DFT results

When Y3ScPd4 [Pmmm] is calculated with r²SCAN, the interband part of Im ε(ω) at a photon energy of 3 eV is 4.7 and the interband part of Im ε(ω) at a photon energy of 5 eV is 9.5.
When La2SiBC [P2_1/m] is calculated with r²SCAN, the interband part of Im ε(ω) at a photon energy of 0.5 eV is 23, the interband part of Im ε(ω) at a photon energy of 0.75 eV is 18, the interband part of Im ε(ω) at a photon energy of 1 eV is 22, the interband part of Im ε(ω) at a photon energy of 1.25 eV is 17, the interband part of Im ε(ω) at a photon energy of 1.5 eV is 14 and the interband part of Im ε(ω) at a photon energy of 2 eV is 11.